First-principles data

hydroxylated (001) surface of anatase TiO2, bearing 4.7 terminal OH groups per square nanometre, reaction OH* + tBuOH → OtBu* + H2O (surface group's replacement), slab model with a 1.28 nm² lateral cell / transition-state theory on RPBE//r²SCAN+rVV10 (remark: not checked against measurements) / log10 of the rate constant of crossing the barrier in s⁻¹ (from the adsorbed state, 100 °C): 0.2 / log10 of the rate constant of crossing the barrier in s⁻¹ (from the adsorbed state, 200 °C): 2.9 / log10 of the rate constant of crossing the barrier in s⁻¹ (from the adsorbed state, 300 °C): 4.7 / log10 of the rate constant of crossing the barrier in s⁻¹ (from the adsorbed state, 400 °C): 6.0